Task: estimate the r2SCAN+rVV10 result for the etch step SF6(g) → F (on 3 Mo) + SF5 (near the surface, with no covalent bond to it), where the SF5 is held as an anion (SF6 breaking its S-F bond) on monolayer MoS2, with one top S in 16 missing (1.40 nm² supercell) (remark: its k-points omit Γ, so the gap may be too wide).
Answer: E_HOMO − E_vac of the slab before reaction -6.07 eV and position of the slab's lowest empty level prior to reaction, with the vacuum level set to zero -4.85 eV

Task: estimate the r2SCAN+rVV10 result for a full inhibitor layer of acetylacetone (enol) (bound by Hacac + H* → C5H7O2* + H2) on H-capped silicon (100)-(2×1) surface, one H on each atom of the dimers (1.18 nm² supercell, coverage of 3.4 molecules/nm²) (remark: this layer may not form).
Answer: vacuum-aligned highest occupied level of the slab -3.76 eV and lowest unoccupied state of the slab, referenced to vacuum -2.22 eV

Q: What does r2SCAN+rVV10 give for the etch step CH3F(g) → CH3 (on 1 O) + F (on 1 Mg) (CH3F breaking its C-F bond) on bare MgO(100) (1.41 nm² cell)?
A: The E_HOMO − E_vac of the slab before reaction is -5.47 eV, the position of the slab's lowest empty level prior to reaction, with the vacuum level set to zero is -1.40 eV and the Δμ⊥ per cell (initial surface → TS, outward positive) is -0.07 e Å.

Q: What does HSE06-D3(BJ)//r2SCAN+rVV10 give for adsorbate-free wurtzite ZnO(10-10) (surface unit cell of 1.34 nm²)?
A: The highest occupied energy level of the slab with respect to vacuum is -6.72 eV and the absolute conduction band edge energy of the slab (vacuum scale) is -4.17 eV.

Q: What does r2SCAN+rVV10 give for the etch step (*Ge)GeH3 + H(g) → *Ge• + GeH4(g) (H• breaking the last Ge-Ge back bond; once the site has reacted with 2 H2) on H-Ge(100) surface (2×1, 1 H on each dimer atom) (1.28 nm² supercell) (remark: its k-points omit Γ, so the gap may be too wide)?
A: The E_HOMO − E_vac of the slab before reaction is -4.96 eV and the position of the slab's lowest empty level prior to reaction, with the vacuum level set to zero is -3.47 eV.

Q: What does r2SCAN+rVV10 give for hydroxylated monoclinic HfO2(-111), with 2.3 terminal OH and 2.3 bridging OH per nm², after replacing 1.5 OH per nm² by Cl (1.31 nm² cell)?
A: The highest occupied energy level of the slab with respect to vacuum is -6.96 eV and the absolute conduction band edge energy of the slab (vacuum scale) is -2.22 eV.

Q: What does r2SCAN+rVV10 give for a full inhibitor layer of butyltrihydroxysilane (bound by Si(nBu)(OH)3 + OH* → SiC4H11O3* + H2O) on a-Al2O3 with a surface OH coverage of 7.2 per nm² (1.11 nm² supercell, coverage of 3.6 molecules/nm²) (remark: one patch of a glass that a learned potential made; sensitive to the site; the slab has a lower form)?
A: The vacuum-aligned highest occupied level of the slab is -6.99 eV and the lowest unoccupied state of the slab, referenced to vacuum is -2.34 eV.

Q: What does HSE06//r2SCAN+rVV10 give for originally unterminated anatase TiO2(101) in which 1.7 oxygen atoms per nm² have each been exchanged for 2 chlorine (surface unit cell of 1.16 nm²)?
A: The highest occupied energy level of the slab with respect to vacuum is -8.88 eV and the absolute conduction band edge energy of the slab (vacuum scale) is -5.44 eV.

Task: estimate the r2SCAN+rVV10 result for the etch step *NH + HBr(g) → Br (on 1 Si) + *NH-H (HBr splitting its H-Br bond; once the site has reacted with 1 HBr) on clean (10-10) face of beta-Si3N4 (1.32 nm² supercell).
Answer: E_HOMO − E_vac of the slab before reaction -5.23 eV, position of the slab's lowest empty level prior to reaction, with the vacuum level set to zero -3.15 eV and Δμ⊥ per cell (initial surface → TS, outward positive) 0.18 e Å

Q: What does r2SCAN+rVV10 give for the initially bare monoclinic ZrO2 (-111) surface at a HBr coverage of 0.8 nm⁻² (surface unit cell of 1.33 nm²)?
A: The highest occupied energy level of the slab with respect to vacuum is -6.87 eV and the absolute conduction band edge energy of the slab (vacuum scale) is -2.92 eV.

Task: estimate the r2SCAN+rVV10 result for the etch step *ZnBr + HBr(g) → *ZnBr-Br + H (on 1 O) (HBr splitting its H-Br bond; once the site has reacted with 1 HBr) on bare a-InGaZnO4 (at a site with one Zn that starts bonded to O at 1.95, O at 2.03, O at 2.04 and Br at 2.41 Å, 1.16 nm² cell) (remark: one patch of a glass that a learned potential made).
Answer: E_HOMO − E_vac of the slab before reaction -7.12 eV, position of the slab's lowest empty level prior to reaction, with the vacuum level set to zero -5.40 eV and Δμ⊥ per cell (initial surface → TS, outward positive) -0.23 e Å

Q: What does r2SCAN+rVV10 give for the etch step (*CH2)(*O)2SiF + HF(g) + H2O(g) → (*CH2)(*O)SiF2 + *OH + H2O(g) (HF breaking the Si-O back bond, with H2O as the proton's relay; CH2 in place of one of the site's O neighbours) on low-cristobalite SiO2(101) carrying 4.9 single silanol (≡Si–OH) sites per nm² (1.63 nm² supercell)?
A: The E_HOMO − E_vac of the slab before reaction is -8.19 eV, the position of the slab's lowest empty level prior to reaction, with the vacuum level set to zero is -1.49 eV and the Δμ⊥ per cell (initial surface → TS, outward positive) is 0.32 e Å.

Q: What does r2SCAN+rVV10 give for the etch step *NH2 + *NH → *N + NH3(g) (NH3 forming from NH2 and a neighbouring NH; once the site has reacted with 3 HCl) on adsorbate-free GaN(10-10) (0.99 nm² supercell) (remark: the initial surface may have a lower form)?
A: The E_HOMO − E_vac of the slab before reaction is -6.98 eV and the position of the slab's lowest empty level prior to reaction, with the vacuum level set to zero is -4.90 eV.

Q: What does r2SCAN+rVV10 give for a CaF2(111) slab (surface unit cell of 1.52 nm²)?
A: The highest occupied energy level of the slab with respect to vacuum is -8.50 eV and the absolute conduction band edge energy of the slab (vacuum scale) is -0.96 eV.

Task: estimate the r2SCAN+rVV10 result for the etch step (*Si)Ge(OH)3 + H2O(g) → *SiH + Ge(OH)4(g) (H2O breaking the last Ge-Si back bond; once the site has reacted with 2 H2O) on H-terminated Si0.5Ge0.5(100)-(2×1) with one H per dimer atom (scission of the 2.39 Å bond at the Ge with starting bonds Ge-O 1.78, 1.79, 1.80 Å and Ge-Si 2.39 Å, in-plane cell area 1.22 nm²) (remark: its k-points omit Γ, so the gap may be too wide; may include the relief of strain in an etched pit; one random arrangement of the alloy).
Answer: highest occupied energy level of the slab relative to vacuum after the reaction step and removal of any gaseous product -5.07 eV and vacuum-aligned lowest unoccupied level of the product slab, free of gaseous products -3.26 eV

Task: estimate the r2SCAN+rVV10 result for initially bare bixbyite In2O3(111), after replacing 1.7 O per nm² by 2 F each (1.78 nm² cell).
Answer: highest occupied energy level of the slab with respect to vacuum -6.92 eV and absolute conduction band edge energy of the slab (vacuum scale) -5.52 eV

Task: estimate the r2SCAN+rVV10 result for an inhibitor layer of butanethiol (bound by BuSH + OH* → C4H9S* + H2O) on native oxide of molybdenum, modeled as amorphous MoO3 with 4.1 OH per nm² (1.46 nm² supercell, coverage of 0.7 molecules/nm²) (remark: one patch of a glass that a learned potential made; this layer may not form).
Answer: vacuum-aligned highest occupied level of the slab -7.64 eV and lowest unoccupied state of the slab, referenced to vacuum -5.77 eV